Simulation summary

Task: estimate the HSE result for Mn on Ga's site in zinc-blende GaP [F-43m] (charge 0, spin 2, about C3v symmetry, nucleus: P with 3 Ga at 2.35 to 2.37 Å and 1 Mn at 2.42 Å, 2.42 Å from the atom with the most spin) (remark: rough, as it's sensitive to the k-mesh; the isotropic part lacks core polarization).
Answer: isotropic ³¹P hyperfine coupling constant -22.1 MHz and ³¹P anisotropic hyperfine coupling constant b (A∥ = a + 2b) -19.1 MHz

Q: What does r²SCAN give for Re at the coincidence-lattice interface between Cu(111) and Si-terminated 3C-SiC(111) (substitution at the most compressed Cu site, coverage one solute per 0.72 nm², 13 and 9 surface cells matched, relative rotation 13.9°, SiC strained -1.4% and -1.4%) (remark: not checked against measurements; an idealized interface, with no sites tried inside the SiC)?
A: The segregation energy from substitutional solution in bulk copper (negative when the solute is bound) is -0.26 eV.

Task: estimate the LAK on r²SCAN geometries result for a Ga atom (bonded to 4 O; 2.88 Å from the defect) at interstitial H (charge -1; as H on metal; nearest metals Ga at 1.6 Å, Ga at 1.6 Å, Ga at 2.9 Å, Ga at 3.0 Å and Ga at 3.3 Å) in amorphous Ga-Zn-O with Ga:Zn = 5:1 (remark: such values missed their lab check; a learned potential made the glass; usually not the lowest form at this charge; the sign means little, as η is near 1).
Answer: quadrupole interaction constant C_Q of the ⁷¹Ga nucleus 14.6 MHz

Q: What does RPBE//rev-vdW-DF2 give for the reaction Mo((CH3)3CN)2Cl2* → Mo((CH3)3CN)2Cl* + Cl* on Mo(110) precovered with 2.3 (CH3)3CN per nm² (1.75 nm² cell) (remark: the saddle has no imaginary mode on a rigid slab; the clean surface's value is doubtful; the top lies below the separated reactants or products)?
A: The ΔΔE_TS (covered − clean, each vs. gas phase) is 3.37 eV.

Q: What does ωB97M-V//r²SCAN+rVV10 give for the reaction Ti* + 4 F* + 4 HCOOH(g) → Ti vacancy + Ti(HCOO)4(g) + 4 HF(g) at a top Ti atom (originally bonded to 4 O and 2 F) on fluorinated anatase TiO2(101) at an F density of 10.3 per nm² (1.16 nm² surface cell) (remark: r2SCAN+rVV10 missed its lab check on which materials etch)?
A: The overall reaction energy, normalised to the number of atoms removed is 5.21 eV.

Q: What does HSE06 (partly with r²SCAN force constants) + T-matrix and Boltzmann transport give for Y on B's site in cubic BAs [F-43m] (charge +2, Y relaxed off the site, no free-carrier scattering) (remark: the same calculation in r2SCAN missed its lab check on dopants that give free carriers; rough, as it's largely extrapolated to long waves; rough, as its electronic state depends on the k-points; the force constants are rough)?
A: The 300 K lattice thermal conductivity at a defect density of 1E21 cm-3 is 23.9 W/(m K).

Task: estimate the r²SCAN result for a Zn atom (bonded to 4 O; 3.97 Å from the defect) at an O vacancy with one H 3.8 Å away (charge -1; as H on metal; the missing O was bonded to 1 In, 1 Ga and 2 Zn; the metals nearest to the vacant site are Zn at 1.6 Å, In at 1.6 Å, Zn at 2.1 Å, Zn at 2.4 Å and Ga at 2.9 Å) in amorphous In-Ga-Zn-O (In:Ga:Zn = 1:1:4) (remark: such values missed their lab check; a learned potential made the glass; it may ionize in a larger cell; metals trap two of the electrons, and in HSE06 such forms are almost never as stable as charge +1; the sign means little, as η is near 1).
Answer: electric quadrupole interaction constant C_Q(⁶⁷Zn) 30.4 MHz and electric field gradient asymmetry parameter 1

Task: estimate the RPBE result for a Mn-vacancy complex in face-centered cubic metallic silver (lowest-energy structure on the migration pathway).
Answer: solute local moment 4.3 μB and defect-induced magnetic moment change ΔM 4.5 μB

Q: What does rev-vdW-DF2 give for interstitial C beneath the Al-terminated (110) surface of γ-TiAl (indices of the four-atom cell, 1.5 C atoms/nm², most stable site 2.15 to 5 Å deep)?
A: The maximum host-atom displacement is 0.13 angstrom and the host deformation energy is 0.18 eV.

Task: estimate the optB86b-vdW on r²SCAN geometries result for interstitial Pd in W [Pm-3n] (remark: not checked against measurements).
Answer: heat of solution of Pd from bulk palladium 7.14 eV

Task: estimate the r²SCAN with half a core hole result for an O atom (neighbours Ga at 1.79 Å (which has 4 O), Zn at 1.93 Å (4 O), Zn at 1.97 Å (4 O)) in amorphous Ga-Zn oxide (Ga:Zn = 1:2) (defect-free, quenched sample 3, 1 eV broadening, energy scale calibrated to ZnO's measured peak) (remark: not checked against measurements; a learned potential made the glass).
Answer: cross-section at the top of the only O K-edge NEXAFS peak 1.27 Mb

Task: estimate the GGA-PBEsol result for wurtzite AlN with Hf on 6.25% of the cation sites and compensating vacancies on 2.08% of the cation sites ((0001) film at +2% biaxial strain, one quasi-random Al44Hf3N48 cell, uniform polarization reversal through the layered hexagonal structure) (remark: not checked against measurements).
Answer: transition-state energy for polarization switching, relative to the initial polar state 190.8 meV per formula unit, ΔE between final and initial polarization states, E_final − E_initial, with dopants kept on their original sites 1.5 meV per formula unit and ferroelectric polarization P_s along c, half of the total reversal 2P_s 116.7 μC/cm²

Q: What does HSE give for a regular O atom (as a self-trapping site) near the interface of SiO2 on the polar faces of 4H-SiC (model 3) (1.0 Å into the amorphous SiO2 from interface 1, the Si face, (0001), of 4H-SiC against SiO2, at a site bonded to 2 Si, Fermi level at the VBM of 4H-SiC) (remark: one site in one model; not checked against measurements)?
A: The formation energy from the neutral site as built, charge 0 is 0.00 eV.

Task: estimate the harmonic transition-state theory on optB88-vdW//rev-vdW-DF2 result for breakdown of Co(CO)2(NO) already adsorbed on Al/Co-terminated CoAl(110) into Co(CO)(NO)* and CO* (remark: the same calculation in rev-vdW-DF2 missed its lab check on barriers; a ligand is bound by another atom than usual).
Answer: log10 of the reverse reaction rate per site in s⁻¹ at unit coverages and 300 °C 7.1

Task: estimate the r²SCAN on r²SCAN+rVV10 geometries result for an N atom (in C8H22N2Si; bonded to 2 H, C and Si) of reacted SiH2(NHtBu)2 (turned into C8H23N2Si (with H from the slab, on Ru)) on Ru(0001), with a full layer of H in fcc hollows (coverage 0.63 per nm²) (remark: other products may be lower).
Answer: Bader charge on N in the ground state -1.36 e, Q_Bader of N (final state, incl. core-hole charge) -1.33 e and gain in QTAIM electron population of the adsorbate due to the core hole (exaggerates the charge transfer) 0.57

Task: estimate the rev-vdW-DF2 result for cyclo[C(CHCH3)CH(O)CHCHCH](ads) + O(ads) → cyclo[C(CHCH2)CH(O)CHCHCH](ads) + OH(ads) on Rh(100) (remark: not checked against measurements).
Answer: Δ_rE for separately adsorbed species -0.38 eV

Q: What does PBEsol at r²SCAN's lattice give for B substituting for Si paired with a H interstitial defect in 3C-carborundum [F-43m, #216] (3C, Q = 0 e, C3v geometry)?
A: The H–C bond length at the defect is 1.101 angstrom and the B–H bond length at the defect is 1.548 angstrom.

Task: estimate the r²SCAN+rVV10 result for the band of the bend of OH bonded to Si (mixed with the bend of OH bonded to Mo; Mo-O stretch of O bonded to Mo; the higher in wavenumber of 2 such; one mode per cell) at the reacting site after the step O-MoOCl3* + H2O → O-MoOCl2(OH)* + HCl (earlier: MoOCl4 binds at O-H and loses Cl as HCl) on α-cristobalite SiO2(101) with 4.9 single silanols per nm² (1.6 nm² cell) (remark: the product may have lower forms).
Answer: assigned motion's contribution to the vibrational band 24 %

Task: estimate the transition-state theory with Eckart tunneling on ωB97M-V//ωB97X-D3(BJ) result for the gas-phase reaction AlH2(CH3) + H2 → AlH3 + CH4 (remark: this method missed its lab check on rates).
Answer: decadic logarithm of the reaction rate constant in cm³ per molecule per second at 100 °C in the high-pressure limit -27.6, decadic logarithm of the reaction rate constant in cm³ per molecule per second at 200 °C in the high-pressure limit -24.5, decadic logarithm of the reaction rate constant in cm³ per molecule per second at 300 °C in the high-pressure limit -22.4 and decadic logarithm of the reaction rate constant in cm³ per molecule per second at 400 °C in the high-pressure limit -20.9

Task: estimate the HSE06+D3(BJ) result for the sulfur-vacancy–fluorine complex near the interface of amorphous-HfO2-capped monolayer MoS2 (1.5 Å from interface 1 in monolayer MoS2) (remark: one site in one model; this method missed its lab check).
Answer: isotropic Mo-95 hyperfine coupling constant of the atom with the largest spin density, charge state 0 57.6 MHz

Q: What does r²SCAN+rVV10 give for Zn-Hf codoped zincblende Al0.67Sc0.33N with 8.33% and 8.33% of the cations replaced, respectively (0 GPa, Al24Sc16Hf4Zn4N48 quasirandom supercell, single configuration) (remark: not checked against measurements)?
A: The energy difference from the wurtzite phase, E − E_wurtzite is 121.5 meV per formula unit.

Q: What does LAK on r²SCAN geometries give for an O atom (bonded to 3 Ga at 1.82 to 1.96 Å) (the lower in coupling of 2 such) in amorphous In-Ga oxide (In:Ga = 1:5) (defect-free, quenched sample 5) (remark: such values missed their lab check; a learned potential made the glass)?
A: The ¹⁷O quadrupole coupling C_Q (eQV_zz/h) is 3.96 MHz.

Task: estimate the DD-PBE0 on HSE06 geometries result for a Cl interstitial defect in diamond cubic elemental silicon (charge 0, spin 1/2, about C2 symmetry, nucleus: Si with 1 Cl at 2.17 Å and 3 Si at 2.31 to 2.37 Å, with the most spin, mean of 2 alike) (remark: the cell is far too small for this state; sensitive to the k-mesh).
Answer: local spin population from Voronoi analysis 0.064 electrons

Q: What does r²SCAN give for Br substituting for O in cubic indium sesquioxide (M_tot = 0 μ_B at q = +3, M_tot = 1 μ_B at q = +2) (remark: one charge would lose its carrier to a band; the carrier changes its orbital on the way; the host also self-traps holes; from an extrapolated curve; such barriers missed their lab check, and real ones can be far lower)?
A: The classical hole trapping barrier from configuration-coordinate potential energy curves, defect charge +2 before capture is 0.77 eV and the nonradiative hole capture barrier in the Marcus approximation, charge state +2 before capture is 0.79 eV.

Task: estimate the HISS result for the Cl-for-O substitution in amorphous In-Ga oxide with 2 In to every 1 Ga (at an O position whose bonds measured 1.86 and 1.94 Å to Ga and 2.26 Å to In before the defect was introduced) (remark: a learned potential made the glass; not checked against measurements; one site in one model; includes a lasting rearrangement of the glass).
Answer: Fermi level, counted upwards from the conduction band minimum, at which the ion takes two electrons and parts into a neutral O vacancy and a distant ion (charge +1) 0.89 eV

Task: estimate the r²SCAN result for the metal atom (of those within 4 Å) whose 1s level changes most at interstitial H (charge +1) in amorphous In-Ga-Zn-O (In:Ga:Zn = 2:2:1) (remark: such values missed their lab check; a learned potential made the glass; some sites include a lasting rearrangement of the glass).
Answer: mean absolute ⁶⁷Zn quadrupolar coupling constant C_Q over 11 sites where that atom is Zn 24.0 MHz, unsigned ⁶⁷Zn QCC (C_Q), min. over 11 Zn sites 12.6 MHz, maximum magnitude of the ⁶⁷Zn quadrupolar coupling constant C_Q over 11 sites where that atom is Zn 34.4 MHz and 1σ spread in the magnitude of C_Q(⁶⁷Zn) across 11 Zn sites 6.6 MHz

Q: What does PBEsol on rescaled r²SCAN geometries give for a freestanding (112) thin film (t = 1.13 nm) of niobium monoarsenide [I41md, #109] (10-atomic-layer slab, asymmetric termination, ordered N adsorption on the Nb-terminated top side at a coverage of 3.2 × 10¹⁴ atoms/cm²) (remark: functionals differ widely on its moments)?
A: The max. site magnetic moment is 0.00 μB.

Q: What does GGA-PBEsol give for moly disilicide [P6222, #180] (C40, tension ∥ [0001], all other σ_ij = 0) (remark: the same calculation in r2SCAN missed its lab check; treated as a metal, though r2SCAN gives it a small gap; in r2SCAN an instability sets in before the peak)?
A: The ideal tensile strength (ITS, first local maximum in true stress) is 37.9 GPa.

Task: estimate the r²SCAN result for an In atom (bonded to 6 O; to 7 O without the defect; 3.69 Å from the defect) at an O vacancy holding one H (charge +1; as H on metal; the missing O was bonded to 1 In and 2 Zn; nearest metals Zn at 1.8 Å, Zn at 1.9 Å, In at 2.0 Å, In at 3.2 Å and In at 3.7 Å) in amorphous In-Zn-O with In:Zn = 5:1 (remark: not checked against measurements; a learned potential made the glass; without the cell's charged background, about 0.2 eV higher per unit of positive charge; with the core hole its sign may differ).
Answer: initial-state indium 1s core-electron binding energy minus its mean value in the film without defects 0.18 eV and initial-state ΔBE(In 1s) vs. the same atom without the defect -0.07 eV

Task: estimate the r²SCAN+rVV10//rev-vdW-DF2 result for the reaction C6H6* → cyclo[CCHCHCHCHCH]* + H* on Si/Ti-terminated Ti5Si3(0001) (remark: not checked against measurements; run without spin, with rev-vdW-DF2's change with spin added; the program warned about an electronic state).
Answer: Δ_rE for separately adsorbed species -0.83 eV

Task: estimate the r²SCAN+rVV10 result for a loss peak (mostly the antisymmetric deformation of CH3 bonded to N) in the infrared difference spectrum (after less before, reacting groups only, field normal to the surface, 20 cm-1 line width) of the step NMe2* + H* → HNMe2 (earlier: HNMe2 dissociates at a bond to H) on clean Ir(111) (cell area 1.0 nm²) (remark: not checked against measurements; the product may have lower forms).
Answer: I_IR lost per cell (one line of equal height) 3.8 km/mol

Q: What does LAK on r²SCAN geometries give for an O atom (bonded to 2 In, 1 Ga and 1 Zn; 3.35 Å from the defect) at interstitial H (charge +1; as a hydroxyl; nearest metals Zn at 2.5 Å, In at 2.7 Å, Zn at 2.7 Å, In at 2.8 Å and Ga at 3.1 Å) in amorphous In-Ga-Zn-O (In:Ga:Zn = 2:3:1) (remark: such values missed their lab check; a learned potential made the glass; includes a lasting rearrangement of the glass)?
A: The ¹⁷O quadrupole coupling C_Q (eQV_zz/h) is 1.53 MHz.